Calculated properties

bare Cu(111), surface Cu atom (bonded to 9 Cu, and to Ti of the adsorbate; level with the adsorbate-free surface's top heavy atom; one of 3 alike) beside the adsorbed product of the step Ti(NMe2)4 → Ti(NMe2)3* + NMe2*, coverage 1.14 per nm²; r2SCAN ΔSCF on r2SCAN+rVV10 geometries (remark: its lab check passed, but had no case like this; the product may have lower forms); Cu 2p3/2 XPS peak position on a Fermi-referenced binding-energy scale calibrated with one measured line: 932.64 eV; Cu 2p3/2 binding energy shift relative to the substrate peak: -0.16 eV; initial-state contribution to the substrate-referenced copper 2p3/2 binding-energy shift: -0.18 eV; screening component of the substrate-referenced copper 2p3/2 binding-energy shift: 0.02 eV